[HSE06 hybrid DFT] o-Hf0.5Zr0.5O2(100) on a-SiO2, Hf atom (bonded to 6 O at 2.00 to 2.70 Å and 1 H at 2.00 Å; bonded to the added H; 0.8 Å into the orthorhombic Hf0.5Zr0.5O2 from the interface) at an O vacancy with added H (charge 0; spin moment 1 μB; 0.7 Å into the orthorhombic Hf0.5Zr0.5O2 from the interface) in a stack (remark: one small model of the interface; the alloy is an ordered stand-in): intrinsic-atomic-orbital (IAO) charge of Hf (ground state) = 1.57 e